First-principles data

Within HSE06 on r2SCAN geometries, an O atom (bonded to 1 In and 2 Ga; 2.67 Å from the defect) at an O vacancy holding two H (charge +2; as one H on metal and a hydroxyl; the missing O was bonded to 2 In and 1 Ga; nearest metals Ga at 1.9 Å, In at 2.3 Å, In at 2.4 Å, In at 3.4 Å and Ga at 3.5 Å) in amorphous ternary oxide containing indium and gallium in a mole ratio of 1 to 2 (remark: such values missed their lab check; a learned potential made the glass; includes a lasting rearrangement of the glass) is found to have an electric quadrupole coupling constant C_Q of the O-17 nucleus of 5.78 MHz.